DFT results

Q: What does PBEsol on HSE06 geometries give for Y on Sn's site in rutile SnO2 [P42/mnm] (charge +1, spin 1, about C2v symmetry, nucleus: Sn with 6 O at 2.06 to 2.07 Å, 3.7 Å from the atom with the most spin, mean of 2 alike) (remark: not a gapped ground state in this method)?
A: The net unpaired spin inside the atomic Voronoi polyhedron is -0.001 electrons.

Q: What does HSE06 give for the S_O-Ba_Hf complex in monoclinic HfO2 (charge -1, spin 1/2, on the O site with 3 Hf at a mean 2.08 Å, about C1 symmetry, nucleus: Hf with 7 O at 2.05 to 2.24 Å and 1 S at 2.71 Å, 2.71 Å from the atom with the most spin) (remark: this charge is never the stable one)?
A: The net unpaired spin inside the atomic Voronoi polyhedron is -0.006 electrons and the atomic d spin population ρ_d (PAW sphere) is -0.006 electrons.